| Crystal | Space group | Case | Theory | Remark | Result |
|---|---|---|---|---|---|
| K2Li2HfS4 | C2/m | on the lattice of K2Li2HfSe4 | SCAN | doubtful | CBM effective mass 0.62 m0 |
| Rh2Co3 | Fmmm | - | r²SCAN | doubtful: it includes the strain energy of another functional's geometry | E_f 0.15 eV per atom |